Formula; Symmetry; System; Method; Result
HfTiIr4Zn2; I-4m2; -1.6% biaxial strain in the (001) plane; PET-OMat-S (machine-learned potential); "energy relative to the unstrained cell 1.789 meV/atom; mean in-plane stress, positive in tension -0.829 GPa"
Cs5AuAsP; R-3m; R-3m order with 100% unlike pairs; hybrid DFT (HSE06); formation energy -0.38 eV per atom
GaPdNb₆; P3; -; DFT (r2SCAN); volume 17.2 Å³ per atom
chalcopyrite SnMgSb₂; -; -; DFT-PBEsol; "elastic constant C33 52.90 GPa; elastic constant C44 21.74 GPa; Poisson's ratio (Hill average) 0.324; longitudinal speed of sound in a polycrystal 3.597 km/s; transverse speed of sound in a polycrystal 1.837 km/s; elastic Debye temperature 188.4 K"